Computed values

r²SCAN run on monoclinic Lu2CuB4O10 [P21/c] finished: effective density of states for holes at T = 300 K = 2.4e+21 per cm³, separation of the two highest valence bands in the VBM spin channel = 0.00 eV, separation of the valence-band edges of the two spin channels = 0.33 eV
r²SCAN run on monoclinic KF2 [C2] finished: effective density of states for holes at T = 300 K = 1.2e+21 per cm³, separation of the two highest valence bands in the VBM spin channel = 0.01 eV, separation of the valence-band edges of the two spin channels = 0.09 eV
r²SCAN+U run on K2InVF6 [P-1] finished: effective density of states for holes at T = 300 K = 6.7e+20 per cm³, separation of the two highest valence bands in the VBM spin channel = 0.00 eV, separation of the valence-band edges of the two spin channels = 0.71 eV
r²SCAN run on rhombohedral Y3Mg2TiS8 [R-3m] finished: effective density of states for holes at T = 300 K = 5e+20 per cm³, separation of the two highest valence bands in the VBM spin channel = 1.42 eV, separation of the valence-band edges of the two spin channels = 1.31 eV
r²SCAN+U run on SrMoF6 [P312] finished: effective density of states for holes at T = 300 K = 2.1e+21 per cm³, separation of the two highest valence bands in the VBM spin channel = 0.00 eV
r²SCAN run on orthorhombic NpNF [Pmmn] finished: effective density of states for holes at T = 300 K = 4.8e+19 per cm³, separation of the two highest valence bands in the VBM spin channel = 0.04 eV, separation of the valence-band edges of the two spin channels = 1.67 eV
r²SCAN+U run on CaNi2TeO6 [R3] finished: effective density of states for holes at T = 300 K = 1.7e+21 per cm³, separation of the two highest valence bands in the VBM spin channel = 0.00 eV, separation of the valence-band edges of the two spin channels = 0.10 eV
r²SCAN+U run on Mo4O11 [Cc] finished: effective density of states for holes at T = 300 K = 1.9e+20 per cm³, separation of the two highest valence bands in the VBM spin channel = 0.00 eV, separation of the valence-band edges of the two spin channels = 0.02 eV